magnesium germanium nitride (space group R-3m) by PW91 -> electron band mass 0.40 m₀
rock-salt strontium selenide by WC -> electron band mass 0.37 m₀
Rb4Br3Cl (space group Pm-3m) by DFT (PBEsol) -> electron band mass 0.38 m₀
tetragonal barium peroxide, pressure: 10 GPa by DFT (r2SCAN) -> electron band mass 0.51 m₀
NaI (space group Fm-3m) by DFT (PBE) -> electron band mass 0.27 m₀
Ga2AlP3 (space group P3m1) by DFT (PBEsol) -> electron band mass 0.37 m₀
rock-salt barium telluride (space group Fm-3m), +1% equibiaxial strain in (001) by DFT (r2SCAN) (remark: doubtful) -> electron band mass 0.39 m₀
Li2PdO2 (space group Immm), -2.25% [010] uniaxial strain by DFT (PBE) -> electron band mass 0.83 m₀
K3IO (space group Pm-3m) by GLLB-SC -> electron band mass 0.41 m₀
MgHgS2 (space group P-4m2), -2% [001] uniaxial strain by MS2 -> electron band mass 0.18 m₀
magnesium oxide, +1.5% shear, axes [001] and [110] by DFT (r2SCAN) -> electron band mass 0.37 m₀
InAlN2 (space group Pmc2_1) by DFT (PBE) -> electron band mass 0.19 m₀